Si diffusion along the Σ3(112)[1$\bar{1}$0] symmetric tilt GB in fcc Ir | RPBE (remark: the same calculation in r2SCAN missed its lab check; may depend on the cell's width) | silicon interstitial or interstitialcy migration barrier in the [11$\bar{1}$] direction 2.95 eV